Compound  Symmetry  Theory  Result
CsPuBS4  P-1  r²SCAN  electron effective mass m_n* (density of states) 15 m_e; N_C (300 K) 1.4e+21 cm⁻³; energy offset of the next same-spin conduction band 0.02 eV; hole effective mass 1.3 m_e; density of states effective mass of holes 2.6 m_e; effective density of states for holes at room temperature 1e+20 cm⁻³
CuNi2Te3  P21/m  r2SCAN+rVV10  electron occupation of the 3d subshell per copper atom 9.7; DOS-weighted average of E − E_F over occupied Cu 3d states -3.14 eV; electron occupation of the 3d subshell per nickel atom 8.9; DOS-weighted average of E − E_F over occupied Ni 3d states -2.10 eV; electron occupation of the 5s subshell per tellurium atom 1.9; DOS-weighted average of E − E_F over occupied Te 5s states -11.75 eV
Y6AuTe3Se2  C2/m  r2SCAN+rVV10  volume per atom 26.9 Å3/atom
Ir5Zn  P4/mmm  r²SCAN  shear elastic modulus 159 GPa; tensile modulus 406 GPa; Poisson's ratio 0.28; ρ_calc 20.1 g/cm3; bulk modulus B 301 GPa; universal elastic anisotropy (A_U) 0.21
delafossite CuRhO2  R-3m  r²SCAN  B/G 3.79; speed of sound (longitudinal) 5.95 km s⁻¹; shear wave velocity 2.63 km s⁻¹; mean sound speed 2.97 km s⁻¹; characteristic Debye temperature Θ 389 K; minimum lattice thermal conductivity 1.2 W/(m·K)
C10H14AgNO6S  P2_1  r2SCAN+rVV10  calculated energy band gap 2.40 eV
YAg2CuF8  P-1  r2SCAN+U  resistivity–mean free path product along the worst axis 308 ×10⁻¹⁶ Ω m²; transport spin polarisation 100 %
CsZnUS3  Cmcm  r2SCAN+rVV10  Zn NQCC (absolute value) 15.0 MHz; highest pure quadrupole resonance frequency of zinc 4.51 MHz
Y4Ni3FeO12  P-1  r2SCAN+U  d(log moment)/d(log volume) 0.42; bulk modulus B 182 GPa
SrLa3Co8P8  P4/mmm  r²SCAN  electron occupation of the 5d subshell per lanthanum atom 2.2; electron occupation of the 4f subshell per lanthanum atom 0.2; DOS-weighted average of E − E_F over occupied La 4f states -1.92 eV; electron occupation of the 3d subshell per cobalt atom 8.0; DOS-weighted average of E − E_F over occupied Co 3d states -2.30 eV; electron occupation of the 3p subshell per phosphorus atom 3.7
Hf2Ru5B2As  P4/mbm  r²SCAN  ΔH_f -0.71 eV per atom
CaBiGaO4  Cmcm  r²SCAN  nearest-neighbour Ga–O distance 1.80 Å; nearest-neighbour Bi–O distance 2.20 Å; nearest-neighbour Ca–O distance 2.32 Å
KTlPu2Cl8  P2/m  r2SCAN+rVV10  volume per atom 27.9 Å3/atom
ZnAuO2  R-3m  r²SCAN  unscreened free-electron (Drude) plasma energy 4.92 eV; lowest bare plasma energy over all polarisations 4.01 eV; lowest plasmon energy ħω_pl 2.17 eV; transparency window width above the plasmon energy 0.00 eV; −Re(ε)/Im(ε) at a wavelength of 633 nm 1.3; total solar absorptance of an opaque surface 44 %
SrPtSn2Ge  I4mm  r²SCAN  EFG V_zz (Sr) 1.97 ×10²¹ V/m²; (V_xx − V_yy)/V_zz at the Sr site 0.00; Sr NQCC (absolute value) 14.5 MHz; highest pure quadrupole resonance frequency of strontium 2.42 MHz; EFG V_zz (Sn) 21.2 ×10²¹ V/m²; (V_xx − V_yy)/V_zz at the Sn site 0.19
ZrRhPdIn  F-43m  r²SCAN  volume per atom 17.4 Å3/atom